DFT results

With r2SCAN+U, we obtain for BiMnSbO6 (P-31c) (at 600 K) a lattice thermal conductivity (a) of 3.2 W/(m K), a lattice thermal conductivity (b) of 3.2 W/(m K) and a lattice thermal conductivity (c) of 2.5 W/(m K).

Calculations on orthorhombic BaSr2As4 (Fdd2) (at a temperature of 300 K) with r2SCAN+rVV10 yield a lattice thermal conductivity (a) of 1.4 W/(m K), a lattice thermal conductivity (b) of 1.4 W/(m K) and a lattice thermal conductivity (c) of 1.3 W/(m K).

With DFT (r2SCAN), we obtain for rhombohedral CuGaF6 (R-3) (at a temperature of 300 K) a lattice thermal conductivity (a) of 12 W/(m K), a lattice thermal conductivity (b) of 12 W/(m K) and a lattice thermal conductivity (c) of 18 W/(m K).

Calculations on Cu2AuF8 (P-1) (at 300 K) with r2SCAN+rVV10 yield a lattice thermal conductivity (a) of 3.1 W/(m K), a lattice thermal conductivity (b) of 3.3 W/(m K) and a lattice thermal conductivity (c) of 2.6 W/(m K).

With r2SCAN+rVV10, we obtain for Ba2AuSb (Fm-3m) (at 300 K) a lattice thermal conductivity of 0.62 W/(m K), an isotopically pure lattice thermal conductivity of 0.62 W/(m K), a lattice thermal conductivity in 100 nm grains of 0.52 W/(m K), a lattice thermal diffusivity of 0.52 mm²/s, an isochoric heat capacity of 1.19 MJ/(m³ K) and a heat capacity weighted anharmonic linewidth percent of frequency of 7.3.

With r2SCAN+U, we obtain for hexagonal CoAuO2 (P6_3/mmc) (at a temperature of 300 K) a lattice thermal conductivity of 73 W/(m K), an isotopically pure lattice thermal conductivity of 73 W/(m K), a lattice thermal conductivity in 100 nm grains of 37 W/(m K), a lattice thermal diffusivity of 26 mm²/s, an isochoric heat capacity of 2.77 MJ/(m³ K) and a heat capacity weighted anharmonic linewidth percent of frequency of 0.45.

Calculations on trigonal MgRu2O6 (P321) (at a temperature of 300 K) with DFT (r2SCAN) yield a lattice thermal conductivity of 18 W/(m K), an isotopically pure lattice thermal conductivity of 19 W/(m K), a lattice thermal conductivity in 100 nm grains of 8.8 W/(m K), a lattice thermal diffusivity of 6.0 mm²/s, an isochoric heat capacity of 2.99 MJ/(m³ K) and a heat capacity weighted anharmonic linewidth percent of frequency of 0.95.

With DFT (r2SCAN), we obtain for FePdOTe (P4/nmm) (at 300 K) (remark: metallic, and in good metals electrons carry most of the heat; the lattice part leaves out scattering by electrons, so may be too high) a lattice thermal conductivity (a) of 4.3 W/(m K), a lattice thermal conductivity (b) of 4.3 W/(m K) and a lattice thermal conductivity (c) of 1.3 W/(m K).

With DFT (r2SCAN), we obtain for hexagonal Mn5Si3 (P6_3/mcm) (at a temperature of 300 K) (remark: metallic, and in good metals electrons carry most of the heat; the lattice part leaves out scattering by electrons, so may be too high) a lattice thermal conductivity (a) of 7.0 W/(m K), a lattice thermal conductivity (b) of 7.0 W/(m K) and a lattice thermal conductivity (c) of 12 W/(m K). Experiment gives Mn5Si3 (P63/mcm) a thermal conductivity of 6.699 W/(m K) (293 K).

With DFT (r2SCAN), we obtain for monoclinic YP5 (P2_1/m) (at a temperature of 600 K) a lattice thermal conductivity of 4.4 W/(m K), an isotopically pure lattice thermal conductivity of 4.4 W/(m K), a lattice thermal conductivity in 100 nm grains of 3.2 W/(m K), a lattice thermal diffusivity of 2.3 mm²/s, an isochoric heat capacity of 1.94 MJ/(m³ K) and a heat capacity weighted anharmonic linewidth percent of frequency of 2.0.

With DFT (r2SCAN), we obtain for Ga2SeS2 (Imm2) (at 300 K) a lattice thermal conductivity of 11 W/(m K), an isotopically pure lattice thermal conductivity of 11 W/(m K), a lattice thermal conductivity in 100 nm grains of 6.3 W/(m K), a lattice thermal diffusivity of 6.5 mm²/s, an isochoric heat capacity of 1.64 MJ/(m³ K) and a heat capacity weighted anharmonic linewidth percent of frequency of 0.92.

Calculations on Ba3ZrSn2O9 (P-3m1) (at 300 K) with DFT (r2SCAN) yield a lattice thermal conductivity of 7.4 W/(m K), an isotopically pure lattice thermal conductivity of 7.4 W/(m K), a lattice thermal conductivity in 100 nm grains of 5.2 W/(m K), a lattice thermal diffusivity of 3.1 mm²/s, an isochoric heat capacity of 2.38 MJ/(m³ K) and a heat capacity weighted anharmonic linewidth percent of frequency of 2.0.